Crystal; Space group; Case; Functional; Remark; Result
amorphous SiO2 with 4.1 OH per nm²; -; "C atom (in C2H5OSb; bonded to 2 H, O and C) of the adsorbed product of the step O-H* + O-Sb(OEt)2* → (O)2Sb(OEt)* + EtOH (earlier: Sb(OEt)3 binds at O-H and loses OEt as EtOH), coverage 0.69 per nm²"; r2SCAN ΔSCF on r2SCAN+rVV10 geometries; "not checked against measurements; one small patch, and a learned potential made the glass; the surface is metastable, as it has a lower form; the product may have lower forms; less sure, as electrons probably drifted into a level that the hole pulls down"; "core-level C 1s binding-energy shift (relative to C bonded to 2 H, O and C in gaseous Sb(OEt)3) -0.08 eV; final-state (screening) part of the C 1s shift (relative to C bonded to 2 H, O and C in gaseous Sb(OEt)3) -0.48 eV"
dangling bond of Ge3≡Ge• type near the Ge(001)/GeO₂ interface; -; 1.5 Å into the Ge from interface 2, total charge 0, reaction: Ge-H + HF → Ge-F + H2; r2SCAN+rVV10; "one path at one site in one model; the reactants have a lower arrangement; not checked against measurements"; "Ea (forward) 1.69 eV; energy of reaction (final minus initial state) 0.07 eV"
polar orthorhombic (Pca21) HfO₂ with In on 6.25% of the cation sites and compensating vacancies on 1.56% of the O sites; -; (111) film, 0% biaxial strain, Hf₃₀In₂O₆₃ SQS cell, homogeneous polarization switching with polar and spacer layers interchanged; r2SCAN+rVV10; "this method missed its lab check; another path to the same state is lower; real films switch at far lower fields"; "Ec (intrinsic, max. path slope, forward) 16.0 MV/cm; intrinsic coercive field from the maximum slope of the switching path, backward 14.9 MV/cm"
CeO₂; Fm3̄m; cubic fluorite phase, [100] tensile loading, zero lateral and shear stresses; r²SCAN; "run without spin, though a magnetic state lies lower at the highest stress; past the first instability in r2SCAN"; "true axial stress σt under 22.5% tensile strain 56.4 GPa; true axial stress σt under 25% tensile strain 60.7 GPa; true axial stress σt under 27.5% tensile strain 64.4 GPa; true axial stress σt under 30% tensile strain 67.7 GPa; true axial stress σt under 32.5% tensile strain 70.5 GPa; true axial stress σt under 35% tensile strain 72.8 GPa"
uncovered (111) face of rhodium; -; band of the C-O stretch of O bonded to C and Rh (one mode per cell) at the reacting site after the step CoCp(CO)2 → Co(C5H5)(CO)* + CO*, simulation cell of 1.0 nm²; rev-vdW-DF2; "such values missed their lab check in r2SCAN+rVV10; the product may have lower forms"; harmonic frequency ω 1454 cm⁻¹
heavily rhenium-doped ZnO (P63mc, 2.78% of the zinc replaced, 1.2×10²¹ dopant atoms/cm³); -; periodic charge-neutral dopants, lattice of the undoped crystal from r2SCAN, site point group 1, no spin-orbit coupling; TASK on r2SCAN geometries; "not checked against measurements; another form is close in energy, and other methods may prefer it"; "theoretical mean energy of the minority-spin Re d level in the gap (above the valence band edge) 1.61 eV; theoretical bottom of the minority-spin Re d level in the gap (above the valence band edge) 1.44 eV; theoretical top of the minority-spin Re d level in the gap (above the valence band edge) 1.68 eV; filling of the minority-spin Re d level in the gap 100 %; share on Re of the minority-spin Re d level in the gap 28 %"
Se-doped 4H-SiC (P6₃mc, 1.3×10²¹ cm⁻³, 2.78% of Si sites substituted); -; neutral impurity under periodic boundary conditions, cubic-like (k) site surrounded by 4 C, site-symmetry group 3m, cell held at the undoped r2SCAN lattice, without spin-orbit coupling; TASK on r2SCAN geometries; "not checked against measurements; another form is close in energy, and other methods may prefer it"; "theoretical center of gravity of the in-gap impurity band relative to the valence-band maximum 2.17 eV; theoretical lower edge of the in-gap impurity band relative to the VBM 1.66 eV; theoretical maximum energy of the in-gap impurity band (IB), referenced to Ev 2.59 eV; in-gap impurity band filling 100 %; dopant (Se) contribution to the in-gap defect band 22 %; total projected weight of the in-gap impurity states on Se's neighbors 46 %"
vacant O site in amorphous Ga–Zn oxide (Ga:Zn = 5:1); -; structure 5, 174 atoms per cell, EF = EC, μ = ½E(O₂); HSE06 (relaxed in HSE06); "a learned potential made the glass; not checked against measurements; the highest saddle's energy is only estimated; corrected for the glass's own relaxation"; combined formation (lowest) and long-range migration energy, E_f + Eb, in the +2 charge state 4.84 eV
perovskite SrTiO3 with 6 Ca for Sr and 6 Zr for Ti in 8 formula units; -; one quasi-random cell, stress-free, space group P1, pseudocubic axes a ≤ b ≤ c; r2SCAN+rVV10; "not checked against measurements; the perovskite cell's tilts and polarity may come from its cation order; the cell is polar, so this may be a frozen ferroelectric's response; omits the quantum motion that keeps real SrTiO3 non-polar; includes local shifts around the defects"; ionic polarisation using formal charges 8.5 μC cm⁻²
wurtzite AlN; P63mc; Zr on Al's site next to interstitial H, charge -1, spin 1/2, about Cs symmetry, nucleus: Al with 4 N at 1.81 to 1.90 Å, 3.23 Å from the atom with the most spin, mean of 2 alike; PBEsol on HSE06 geometries; the sign means little, as η is near 1; ²⁷Al nuclear quadrupole coupling constant (NQCC) 3.57 MHz
(1̄11) facet of monoclinic HfO₂ hydroxylated to 2.3 terminal and 2.3 bridging OH sites per nm²; -; "band of the bend of OH bonded to two Hf (the 3rd highest in wavenumber of 3 such; one mode per cell) at the reacting site after the step O-H* + Si2Cl6 → O-Si(SiCl3)Cl2* + HCl (SiCl3 = trichlorosilyl), simulation cell of 1.3 nm²"; r2SCAN+rVV10; "not checked against measurements; the product may have lower forms; less sure, as it couples to atoms that were held"; integrated IR absorption intensity per cell, polarised along the surface normal 11 km/mol
uncovered (110) face of molybdenum; -; band of the O-C stretch of CH2 bonded to two Mo and O (one mode per cell) at the reacting site after the step OMe* → H2C=O* + H* (earlier: OMe is adsorbed alone), simulation cell of 1.1 nm²; rev-vdW-DF2; "not checked against measurements; the product may have lower forms"; integrated IR absorption intensity per cell, polarised along the surface normal 0.3 km/mol
HfZrO4; Pc; Ta on Hf's site next to interstitial O, an ordered alloy, in its lowest form at each charge; HSE06; "the supercell may bias an open shell's anisotropy; not checked against measurements"; "(-1/-2) charge transition level above the VBM at -1.5% hydrostatic volume change 5.005 eV; (-1/-2) charge transition level above the VBM at +1.5% hydrostatic volume change 4.855 eV; CTL (-1/-2) referenced to the valence band edge, +2% in-plane biaxial strain on (001) 4.833 eV; thermodynamic transition level ε(-1/-2) relative to the valence band maximum, uniaxial stress along [100] giving -1% strain 4.947 eV; thermodynamic transition level ε(-1/-2) relative to the valence band maximum, uniaxial stress along [100] giving +1% strain 4.904 eV"
wurtzite GaN; P6₃mc; B_Ga–As_N center, charge 0, Cs symmetry, local vibrational mode: the 2nd highest of 5; PBEsol at r2SCAN's lattice; may lie within the host's longitudinal optical band; harmonic frequency ω 757 cm⁻¹
tetragonal-phase (P4mm) PbTiO₃(001) with RuO₂-terminated SrRuO₃(001) top and bottom contacts shorted together; -; 17 cation planes thick, ending in PbO, cubic perovskite SrRuO3 strained to fit the film, abrupt single-domain model, with La in place of all the outermost cations at its top interface, polarized away from the top interface, reached by spontaneous reversal from the opposite polarity, planes counted from the interface that the polarization points away from; r2SCAN+rVV10; not checked against measurements; "out-of-plane component of the cation–anion relative polar displacement for cation layer 1 0.07 Å; out-of-plane component of the cation–anion relative polar displacement for cation layer 2 0.30 Å; out-of-plane component of the cation–anion relative polar displacement for cation layer 3 0.39 Å; out-of-plane component of the cation–anion relative polar displacement for cation layer 4 0.28 Å; out-of-plane component of the cation–anion relative polar displacement for cation layer 5 0.38 Å; out-of-plane component of the cation–anion relative polar displacement for cation layer 6 0.29 Å"
amorphous mixed oxide of indium, gallium and zinc in the atomic proportions 1:2:1; -; "O atom (bonded to 2 Ga and 1 Zn; 2.66 Å from the defect) at an O vacancy holding two H (charge +2; as one H on metal and a hydroxyl; the missing O was bonded to 2 In, 1 Ga and 1 Zn; nearest metals Zn at 2.0 Å, In at 2.2 Å, In at 2.3 Å, Ga at 2.5 Å and In at 3.4 Å)"; HSE06 on r2SCAN geometries; "such values missed their lab check; a learned potential made the glass"; ¹⁷O C_Q 4.81 MHz
gaseous IrI(CO)3; -; name: tricarbonyliodoiridium; binary-encounter-Bethe (BEB) theory on G0W0 levels//ωB97X-D3(BJ); not checked against measurements; "maximum total electron ionization cross section σ_max 20.5 Å²; electron impact energy at maximum σ_ion 74 eV"
sphalerite-structure GaN:Cr (8.33 at.% of cations); -; unstressed, disorder represented by a single Ga₄₄Cr₄N₄₈ quasirandom cell; LDA; not checked against measurements; a 4.456 Å
SiH3 adsorbed on Si-terminated CoSi2(111) precovered with 2.7 Me-amd per nm²; -; 1.49 nm² cell, Me-amd: N,N'-dimethylacetamidinate; RPBE//rev-vdW-DF2; "the same calculation in rev-vdW-DF2 missed its lab check on clean surfaces; the layer has a lower arrangement that the search missed"; reaction energy of formation from gaseous SiH₄ and gaseous H₂ -0.42 eV
TaSi₂; P6₂22; free-standing (101̄1) slab, 0.43 nm thick,, 11-atomic-layer slab with two Si-terminated surfaces, each cleaved 0.67 Å above the underlying Si layer; r²SCAN; "not checked against measurements; magnetic here, unlike the bulk, perhaps spuriously"; "energy per atom relative to the bulk crystal at 0 K (excess atoms referenced to diamond-structure Si) 0.870 eV atom⁻¹; 0 K surface excess energy per nominal area with a diamond-cubic silicon reservoir for off-stoichiometric atoms 2.07 J m-2"
reaction Ni(tmeda)Cl* + Al(C2H5)3Cl* → Ni(tmeda)(C2H5)Cl* + Al(C2H5)2Cl* on Al-terminated Ni2Al3(10-11); -; tmeda: tetramethylethylenediamine; r2SCAN+rVV10//rev-vdW-DF2; "this method puts whole depositions too far uphill; a bond is so stretched that an adsorbate may be little more than its pieces; a pose with a barely broken bond is lower"; ΔE of reaction with adsorbates at infinite separation 1.08 eV
Si(001)-(2×1) slab with the remaining surface sites passivated by hydrogen; -; "those unreacted Si-H bonds that were held in place (14 per cell) around the step Cl* + H* → HCl(g) (with one atom from each of two neighbouring top atoms that aren't dimerised (GeH-Cl and GeH-H); each site atom also has an outer H), simulation cell of 2.4 nm²"; finite-field PBEsol; "not checked against measurements; the product may have lower forms; each bond is taken as a local mode"; summed IR stretch intensity (after the step, E ⊥ surface) 185 km/mol
uncovered (110) face of tantalum; -; "Cl atom (in Cl3W; bonded to W, and to 3 Ta of the surface; one of 3 alike) of the adsorbed product of the step WCl4* → WCl3* + Cl* (earlier: WCl5 dissociates at its bond to Cl), coverage = 0.81/nm2"; RPBE ΔSCF on r2SCAN+rVV10 geometries; "not checked against measurements; the product may have lower forms"; ΔBE(Cl 2p3/2) vs. Cl bonded to H in HCl(g) (adsorbate-free surface work function Φ added) -2.61 eV
Zr_i in amorphous Si₃N₄; -; EF = (E_VBM + E_CBM)/2; r²SCAN; "not checked against measurements; a learned potential made the glass; no lower charge was tried; the guest binds to a flaw of the glass in some cells"; most stable charge state 0.00 e